First-principles data

compound; case; theory; remark; oxygen-17 quadrupolar coupling C_Q [MHz]
low-density amorphous structure of InGaZnO₄ at 5.53 grams per cubic centimetre; "O atom (bonded to 2 In and 2 Ga; 2.81 Å from the defect) at an O vacancy (charge 0; the missing O was bonded to 3 In and 1 Ga; nearest metals In at 1.7 Å, Ga at 1.8 Å, In at 2.4 Å, In at 2.6 Å and Zn at 3.3 Å)"; LAK on r²SCAN geometries; "such values missed their lab check; a learned potential made the glass"; 3.06